## reconstructed OH-terminated a-InGaZnO4 surface, recoil ejection of Ga from the surface, Ga atom 1.74 Å below the topmost atom, with 4 Ga-O bonds to the surface, 16.41 eV recoil along the outward surface normal, 1.16 nm² cell, 0 K, single trajectory
r²SCAN molecular dynamics results
remark: a learned potential made the glass
restoring force on the gallium atom at t = 70.52 fs: 2.40 eV/Å
restoring force on the gallium atom at t = 87.02 fs: 2.02 eV/Å
restoring force on the gallium atom at t = 105.02 fs: 1.46 eV/Å
restoring force on the gallium atom at t = 124.52 fs: 0.84 eV/Å
restoring force on the gallium atom at t = 148.52 fs: 0.33 eV/Å